With r²SCAN, we obtain for Ta2RuPd [P4/mmm] an interband ε2 averaged over 800–2500 nm of 46. Calculations on Sr2ZnAl4Si3 [P-4m2] with r²SCAN yield a Fermi-level density of states of 0.24 per eV per atom. Calculations on BaMg2AgIn [I4mm] with r²SCAN yield a volume per atom of 28.4 Å^3/atom. Calculations on CsZn2InCl8 [R-3] with r2SCAN+rVV10 yield an energy separation between the two highest valence bands of 0.00 eV. Calculations on K3Ac2ScS6 [C2/m] with r2SCAN+rVV10 shifted to the HSE06 gap yield a RI (long-wavelength limit) of 2.13, a clamped-ion dielectric permittivity ε(∞) of 4.54, a real refractive index (589 nm) of 2.23, a long-wavelength birefringence of 0.107, a Δn(589 nm) of 0.135 and an Abbe value of 15. Calculations on Sc2Zr2CBi2 [I4/mmm] with r²SCAN yield a bulk resistivity times mean free path along the axis where the product is largest of 29.6 ×10⁻¹⁶ Ω m². With r²SCAN, we obtain for Ba4Al3Si5 [P-6m2] a volume per atom of 27.3 Å^3/atom. With r²SCAN, we obtain for Ag3HfF9 [Cc] an electron effective mass along b of 11 m_e and an effective electron mass at 8° to the [101] direction of 44 m_e. Calculations on Y2Rh5Ga4 [Fmmm] with r²SCAN yield a bulk resistivity times mean free path along the axis where the product is largest of 43.6 ×10⁻¹⁶ Ω m². Calculations on Nd2ScSi2 [P4/mbm] with r²SCAN yield a B0 of 79 GPa. Calculations on Au(AsF6)F [Imma] with r²SCAN yield a mean combined spin moment of each Au atom and the polarization it induces of 1 Bohr magnetons. Calculations on Ta4Pt2C [Fd-3m] with r²SCAN yield an optical dielectric constant (real part, 633 nm) of 5.6 and an imaginary part of the dielectric function at 633 nm of 24. Calculations on Mg2Ag2Zn3 [C2/m] with r²SCAN yield a bulk resistivity times mean free path along the axis where the product is largest of 13.6 ×10⁻¹⁶ Ω m². With r²SCAN, we obtain for Gd3InO6 [R-3] a dE_g/dP of 31.1 meV/GPa, a computed hydrostatic deformation potential of the gap (dE_g/dlnV) of -4.56 eV, a computed direct-gap volume deformation potential aV of -5.18 eV, a volume scaling exponent of the magnetic moment of 0.02 and a bulk modulus under hydrostatic loading of 147 GPa. Calculations on BaSrH2F6 [C2/c] with r²SCAN yield a volume per atom of 12.9 Å^3/atom. Calculations on Rb2TeCl2F4 [I4/mmm] with r2SCAN+rVV10 yield a chlorine 3p occupation number per atom of 5.5, a centre of gravity of the occupied Cl 3p states with respect to the top of the valence band of -2.19 eV, a fluorine 2p occupation number per atom of 5.6 and a centre of gravity of the occupied F 2p states with respect to the top of the valence band of -3.95 eV.